Formula, System, Method, Remark, Result
gas-phase dissociative ionization e⁻ + GaMeCl2 → GaMeCl + Cl⁺ + 2 e⁻, -, r²SCAN-D4//ωB97X-D3(BJ), not checked against measurements, minimum energy thermochemically required for the reaction at 0 K 17.37 eV
bare Rh(111), -, PBEsol on r²SCAN+rVV10 geometries, -, E_vac − EF 5.29 eV
diffusion of the N vacancy along the (11-21) twin boundary in WC-type TaN, -, r²SCAN, not checked against measurements, energy change on moving the defect from bulk TaN to the boundary (negative if energetically favourable) -1.47 eV
clean Ru(0001) surface after uptake of 1.3 F atoms/nm², "reaction 1/2 F2(g) → F(surface), lateral cell area of 0.76 nm²", r²SCAN+rVV10, this method missed its lab check, "integral reaction energy at this coverage, averaged from zero coverage -3.35 eV"
gas-phase reaction Lu(OiPr)3 → Lu(OiPr)2 + OiPr, -, a collision-limit estimate on CCSD(T)//PBE0-D3(BJ), not checked against measurements, "maximum possible log10 k∞ at 200 °C, k∞ in s⁻¹ -31.9; maximum possible log10 k∞ at 300 °C, k∞ in s⁻¹ -23.1; maximum possible log10 k∞ at 400 °C, k∞ in s⁻¹ -16.9"
"Cl atom transfer from adsorbed SiCl₂N(CH₃)₂ to the Si-terminated NiSi₂(111) surface, leaving SiClN(CH₃)₂*", -, RPBE//rev-vdW-DF2, -, activation energy from the adsorbed reactant 0.89 eV
an O vacancy in amorphous Ga-Zn oxide (Ga:Zn = 1:1), 162-atom sample no. 7, DD-PBE0 + transition-state theory with r²SCAN prefactors, a learned potential made the glass; not checked against measurements, "base-10 logarithm of the defect diffusivity in cm²/s at 100 °C, Fermi energy at the conduction band edge, with trapping at charge 0 -42.5; base-10 logarithm of the defect diffusivity in cm²/s at 200 °C, Fermi energy at the conduction band edge, with trapping at charge 0 -33.6; base-10 logarithm of the defect diffusivity in cm²/s at 300 °C, Fermi energy at the conduction band edge, with trapping at charge 0 -27.8; base-10 logarithm of the defect diffusivity in cm²/s at 400 °C, Fermi energy at the conduction band edge, with trapping at charge 0 -23.7"
"In-Ga-Zn oxide (amorphous, 5:1:6 metal atomic ratio)", "Zn atom (bonded to 4 O; 2.47 Å from the defect) at interstitial H (charge +1; as a hydroxyl; nearest metals Zn at 2.5 Å, Zn at 2.6 Å, In at 2.7 Å, In at 3.0 Å and Zn at 3.3 Å)", LAK on r²SCAN geometries, such values missed their lab check; a learned potential made the glass, QCC C_Q for Zn-67 -30.9 MHz